CuNbO3 (C2/m)
functional: r²SCAN
mass per unit volume: 4.93 g cm⁻³
signed distance to the hull of all other phases (positive above): 32 meV atom⁻¹
E_coh: 5.91 eV/atom

Th2BCl2 (R-3m)
functional: r2SCAN+rVV10
mass per unit volume: 7.02 g cm⁻³
signed distance to the hull of all other phases (positive above): -39 meV atom⁻¹
E_coh: 5.84 eV/atom
density of states at the Fermi energy: 0.36 per eV per atom